monoclinic HfO2, complex formed by Mg at the Hf position and N at the O position, charge 0, spin 1/2, on the O site with 3 Hf at a mean 2.08 Å, about C1 symmetry, nucleus: Hf with 6 O at 2.04 to 2.27 Å and 1 N at 2.24 Å, 2.24 Å from the atom with the most spin
functional: HSE06
remark: the isotropic part lacks core polarization
isotropic ¹⁷⁷Hf hyperfine coupling a: -22.9 MHz
axial ¹⁷⁷Hf hyperfine coupling b (A∥ = a + 2b): -0.85 MHz

HfZrO4 in Pc, #7, complex formed by Al at the Zr position and Ga at the Hf position, polar orthorhombic phase, Hf and Zr in alternate (001) planes, charge -1, spin 1/2, about C1 symmetry, nucleus: Hf with 7 O at 2.02 to 2.27 Å, 3.23 Å from the atom with the most spin
functional: DD-PBE0 on HSE06 geometries
remark: this charge is never the stable one; the isotropic part lacks core polarization
isotropic ¹⁷⁷Hf hyperfine coupling a: -1.57 MHz
axial ¹⁷⁷Hf hyperfine coupling b (A∥ = a + 2b): -0.03 MHz